Calculated properties

## freestanding HfO2 thin film with (111) surfaces and 5 cation layers derived from the cubic P-43m structure, at -3% biaxial strain, bare, held to its symmetry
r2SCAN+rVV10 results
remark: not checked against measurements; keeps its phase only while its symmetry is held
mean bond length of O bound to 3 cations (at the polarization's positive face): 2.17 Å
mean Bader charge of O bound to 3 cations (at the polarization's positive face): -1.35 e
mean bond length of O bound to 4 cations (at the polarization's positive face): 2.19 Å
mean Bader charge of O bound to 4 cations (at the polarization's positive face): -1.35 e

## free-standing (110) slab of monoclinic (P21/c) ZrO2 with 8 cation layers, with 1 H2O taken up on each face per 39 Å² cell
r2SCAN+rVV10 results
remark: not checked against measurements
mean bond length of O bound to 3 cations (at the surface): 2.11 Å
mean Bader charge of O bound to 3 cations (at the surface): -1.31 e
mean bond length of OH bound to 1 cation (at the surface): 2.06 Å
mean Bader charge of OH bound to 1 cation (at the surface): -0.68 e
mean bond length of OH bound to 2 cations (at the surface): 2.14 Å
mean Bader charge of OH bound to 2 cations (at the surface): -0.69 e

## polar o-phase (Pca21) Hf0.5Zr0.5O2 (011) film with 8 layers of metal ions and vacuum on both sides, polar axis c, Hf and Zr in alternate planes, 1×2 cell, with 3 × (F⁻ added on the positive face and O replaced by F on the negative face) per 75 Å² cell
r2SCAN+rVV10 results
remark: not checked against measurements
mean bond length of O bound to 3 cations (at the polarization's negative face): 2.10 Å
mean Bader charge of O bound to 3 cations (at the polarization's negative face): -1.31 e